compound	system	theory	remark	result
interstitial H near the interface of SiO2 on Si(110)	0.0 Å into the Si from interface 2, bonded to 1 O at charge +1, bonded to 1 Si at charge -1	HSE06	one site in one model; a metastable level; a charge may be bound only by the small cell; this method missed its lab check; includes rebonding	vertical level above valence band of Si (charge -1 to 0) 0.15 eV; relaxation energy after the vertical transition (charge -1 to 0) 0.43 eV; mass-weighted displacement ΔQ between the charge states (0/-1) 4.3 amu^½ Å
gaseous ZnEtF⁺	doublet, cation of: ethylfluorozinc	ωB97X-D3(BJ)	-	Hirshfeld charge on the Zn atom 0.84 e; Hirshfeld charge on the ethyl ligand 0.46 e; Hirshfeld charge on the F atom -0.30 e; Hirshfeld spin population on the Zn atom 0.22; Hirshfeld spin population on the ethyl ligand 0.74; Hirshfeld spin population on the F atom 0.04
Ru(0001) surface with a 1/4 ML p(2×2) oxygen adlayer in hcp hollow sites	Xe atom (bonded to Ru of the surface) of reacted XeF2 (split into Xe (on Ru) and 2 × F (on Ru)), surface concentration Γ = 0.99 nm⁻²	RPBE ΔSCF on r2SCAN+rVV10 geometries	its lab check passed, but had no case like this; other products may be lower	core-level Xe 3d5/2 binding energy (from the Fermi level, calibrated to one measured line) 670.00 eV
Rh(CH2CHCH2)2(ads) → Rh(CH2CHCH2)(CH2CHCH)(ads) + H(ads) on RhAl(110) with mixed Al/Rh termination	-	harmonic transition-state theory on r2SCAN+rVV10//rev-vdW-DF2	the same calculation in rev-vdW-DF2 missed its lab check on barriers	log10 of the forward rate constant in s⁻¹ (200 °C) 9.3; log10 of the forward rate constant in s⁻¹ (300 °C) 10.0; log10 of the forward rate constant in s⁻¹ (400 °C) 10.5; log10 of the backward rate constant in s⁻¹ (300 °C, per site at unit coverages) 4.5
gas-phase reaction B(NEt2)3 + H2S → B(NEt2)2(SH) + HNEt2	-	CCSD(T)//PBE0-D3(BJ)	not checked against measurements	reaction enthalpy at 298 K 20.6 kJ/mol
a-Ga2O3	Ga atom (bonded to 5 O at 1.85 to 2.15 Å), defect-free quenched configuration #1	LAK on r2SCAN geometries	such values missed their lab check; a learned potential made the glass	quadrupole coupling C_Q of ⁷¹Ga 17.5 MHz
a 6-atom Cu cluster on Ag(111)	lowest heaped or upright form	r2SCAN+rVV10	-	shortest Cu-Cu distance within the cluster 2.36 Å; shortest distance to a surface Ag atom 2.51 Å; net Bader charge on the cluster 0.17 e; net Hirshfeld spin moment on the cluster 0.0 μB; adhesion energy against the free cluster frozen in this shape (positive if bound) 7.30 eV
gaseous MoSCl2	name: dichlorosulfidomolybdenum	ωB97M-V//ωB97X-D3(BJ)	-	Mo 4d share of the orbital emptied by vertical ionization 69 %; Cl 3p share of the orbital emptied by vertical ionization 28 %; root-mean-square radius of the orbital emptied by vertical ionization 1.6 Å
TiO2 (amorphous)	reaction Ti-O + H2O → Ti-OH + H-O of one molecule with one Ti-O bond, attack on the Ti of an TiO5 unit at one 1.92 Å bond chosen for a low saddle point, leaving O shared by 3 Ti at 105° and 114° to that bond	transition-state theory on r2SCAN+rVV10	not checked against measurements; a learned potential made the glass; other bonds change too; the search is unsure in glasses with a metal; the attacked bond doesn't fully break; no tunnelling or back reaction	log10 of the rate constant in s⁻¹ (once the molecule is beside the bond, 400 °C) 9.1; log10 of the rate per bond in s⁻¹ (in equilibrium with the gas at 1 bar, 400 °C) 7.8; log10 of the rate constant in s⁻¹ (once the molecule is beside the bond, 900 °C) 10.7; log10 of the rate per bond in s⁻¹ (in equilibrium with the gas at 1 bar, 900 °C) 6.6
wurtzite ZnO	Mg(Zn)–F(O) complex, charge +1, atom: O with 1 Mg at 1.94 Å and 3 Zn at 1.97 to 1.98 Å, 1.9 Å from the defect	HSE06 ΔSCF on r2SCAN geometries	such values missed their lab check	core-level O 1s binding-energy shift (relative to the perfect crystal) 0.39 eV
RhAl(001)/PbTiO3(001)/RhAl(001) capacitor (P4mm film, Rh-terminated electrodes) under short-circuit boundary conditions	16 cation planes thick, ending in TiO2 below and PbO above, CsCl-type RhAl strained to fit the film, abrupt single-domain model, at the top electrode	RPBE on r2SCAN+rVV10 geometries	the same calculation in r2SCAN+rVV10 missed its lab check; the electrode is strained by up to 7.8%; carriers spilled into the film in r2SCAN+rVV10, so barriers and fields reflect a pinned band edge, not the interface; includes any change in the interface's bonding	change in the electron barrier on polarization switching (pointing away from the electrode minus toward it) 0.17 eV
GaN(10-10) with coadsorbed NH2 and H, one on each first-layer Ga and N atom, respectively	surface Ga atom (bonded to 3 N, and to N of the adsorbate; 1.8 Å below the adsorbate-free surface's top heavy atom) beside the adsorbed product of the step NH2* + aniline → NHPh* + NH3, surface concentration Γ = 1.01 nm⁻²	HSE06 ΔSCF on r2SCAN+rVV10 geometries	its lab check passed, but had no case like this; the product may have lower forms	core-level Ga 2p3/2 binding-energy shift (relative to the substrate's own line) 0.11 eV